Compound	Case	Functional	d_max from Bi to its first coordination shell [angstrom]	out-of-plane strain normal to (100) [%]
monoclinic TaBiBa2O6	under biaxial strain of -0.5% in the (100) plane	PBEsol	2.350	0.338